Computed values

Y3TaN4 (Cmmm, orthorhombic)
functional: r2SCAN meta-GGA
calculated density: 7.90 g/cc
energy relative to competing phases: 67 meV atom⁻¹
atomisation energy per atom: 6.68 eV per atom
Fermi-level density of states: 0.21 per eV per atom